Calculated properties

| Compound | Symmetry | Case | Method | Result |
|---|---|---|---|---|
| Cu$_{3}$Cr | No. 139 | lattice fixed to that of CrAl$_{3}$ | DFT (r2SCAN) | magnetic moment per atom 0.00 μB/atom |
| CdK$_{2}$H$_{4}$ | No. 139 | - | GW (G₀W₀@PBEsol) | calculated E$_{g}$ (direct) 4.056 eV |
| MnNa$_{2}$TeO$_{6}$ | No. 146 | alternating spin-up and spin-down (0001) planes | hybrid DFT (HSE06) | largest local magnetic moment (spin contribution) 2.960 μ_B |
| Hf2BiAs | R-3m | - | DFT (r2SCAN) | density ρ 11.73 g cm⁻³; mean NN distance 2.748 Å; lattice parameter along the a axis 3.963 Å; c 20.02 Å; mean Hf-site bond distance (CN = 3) 2.651 Å |